Simulation summary

Compound  Case  Functional  Remark  Induced out-of-plane polarisation at a field of 1 MV/cm, in the softer sense [μC/cm2]  Stored energy density at an out-of-plane field of 1 MV/cm in the softer direction [J/cm³]
TiO2:Al (rutile, 2 Al_Ti + 1 V_O in 16 f.u.)  coherent (110) epitaxy on MoO2, most stable of the configurations tested, P1, ideal rutile setting with a ≤ b, single-domain state at 0 K, strain held fixed  PBEsol  the same calculation in r2SCAN+rVV10 missed its lab check; the rutile cell can't hold a distortion that may lower it; functionals disagree on whether it's polar; for one orientation of the dopants; the cell is polar, so this may be a frozen ferroelectric's response; r2SCAN+rVV10 missed a lab check of how strain shifts anatase's soft mode; undoped rutile TiO2 comes out much too soft  5.68  2.77
4-formula-unit SrTiO3 perovskite supercell with 1 La substituted for Sr and 1 Al for Ti  lowest arrangement found, (110) film at -2% biaxial strain, space group Pm, pseudocubic axes a ≤ b, single domain at 0 K and fixed strain  r2SCAN+rVV10 with PBEsol's Born charges and ε∞  this method missed its lab check; for one orientation of the dopants; the cell is polar, so this may be a frozen ferroelectric's response; its symmetry isn't settled; r2SCAN+rVV10 missed a lab check of how strain shifts anatase's soft mode; omits the quantum motion that keeps real SrTiO3 non-polar  5.94  2.89